DFT results

According to DFT-r2SCAN, Y₂Pt₂Ga (Immm) has a V_zz(Pt) of 34.3 ×10²¹ V/m² and a Pt quadrupolar asymmetry parameter η_Q of 0.39.

At the DFT-r2SCAN level, LaRhIrGe2 (P4/nmm) shows a V_zz(Ir) of -3.98 ×10²¹ V/m², an Ir quadrupolar asymmetry parameter η_Q of 0.00, an Ir quadrupolar coupling constant C_Q (absolute value) of 78.5 MHz and a highest NQR transition frequency for Ir of 39.3 MHz.

At the DFT-r2SCAN level, La₂RhIrAs₂O₂ (P-4m2) shows a V_zz(Rh) of 0.36 ×10²¹ V/m².

At the DFT-r2SCAN level, IrSiS (P2₁/c) shows a V_zz(Ir) of 15.8 ×10²¹ V/m², an Ir quadrupolar asymmetry parameter η_Q of 0.29, an Ir quadrupolar coupling constant C_Q (absolute value) of 312 MHz and a highest NQR transition frequency for Ir of 158 MHz.

According to DFT-r2SCAN, NaHg₂GaF₈ (P2/m) has a V_zz(Hg) of -6.93 ×10²¹ V/m² and a Hg quadrupolar asymmetry parameter η_Q of 0.69.

According to DFT-r2SCAN, MnAuZn₂ (I4/mmm) has a V_zz(Au) of 8.55 ×10²¹ V/m² and an Au quadrupolar asymmetry parameter η_Q of 0.00.

At the DFT-r2SCAN level, Mg5Au4Al4 (I4/m) shows a V_zz(Au) of 3.63 ×10²¹ V/m², an Au quadrupolar asymmetry parameter η_Q of 0.46, an Au quadrupolar coupling constant C_Q (absolute value) of 48.0 MHz and a highest NQR transition frequency for Au of 24.8 MHz.

According to DFT-r2SCAN, CuAuGa (Ama2) has a V_zz(Au) of -12.9 ×10²¹ V/m² and an Au quadrupolar asymmetry parameter η_Q of 0.03.